Calculated properties

| Compound | Space group | Functional | Remark | Result |
|---|---|---|---|---|
| monoclinic LaO4V | - | hybrid DFT (HSE06) | - | computed minimum direct band gap 5.25 eV |
| BIr | No. 216 | hybrid DFT (HSE06) | - | computed minimum direct band gap 0.47 eV; density ρ 13.23 g/cc; decomposition energy ΔE_d (compound minus competing phases) 363 meV atom⁻¹ |
| AcSbSe3 | No. 14 | r²SCANh | - | computed minimum direct band gap 2.26 eV; computed band-gap energy (incl. SOC) 2.15 eV; density ρ 6.43 g/cc; decomposition energy ΔE_d (compound minus competing phases) -4 meV atom⁻¹ |
| Be2CoGaLu2O8 | No. 14 | hybrid DFT (HSE06) | - | computed minimum direct band gap 4.65 eV; computed band-gap energy (incl. SOC) 4.41 eV |
| CaCuLiS4Si | No. 7 | DFT (r2SCAN) | - | computed minimum direct band gap 2.80 eV |
| As2SeSiZn2 | No. 119 | hybrid DFT (HSE06) | - | computed minimum direct band gap 1.19 eV |
| Al5C6Mg3Sc | No. 8 | r²SCANh | - | computed minimum direct band gap 2.33 eV; density ρ 3.09 g/cc; decomposition energy ΔE_d (compound minus competing phases) 72 meV atom⁻¹ |
| Ga2MgTe2 | No. 141 | hybrid DFT (HSE06) | - | computed minimum direct band gap 0.34 eV; computed band-gap energy (incl. SOC) 0.29 eV |
| AlBa2LuO5 | No. 11 | hybrid DFT (HSE06) | - | computed minimum direct band gap 4.88 eV |
| LiHoMgWN4 | Pc | DFT-PBEsol | 4f levels left out | computed minimum direct band gap 2.71 eV; computed band-gap energy (incl. SOC) 2.37 eV |
| Ba12Hf6O36TiZr5 | No. 123 | hybrid DFT (HSE06) | - | computed minimum direct band gap 4.26 eV; computed band-gap energy (incl. SOC) 4.25 eV |
| InLiTe4Zn2 | No. 121 | hybrid DFT (HSE06) | - | computed minimum direct band gap 2.19 eV; density ρ 5.14 g/cc; decomposition energy ΔE_d (compound minus competing phases) 7 meV atom⁻¹ |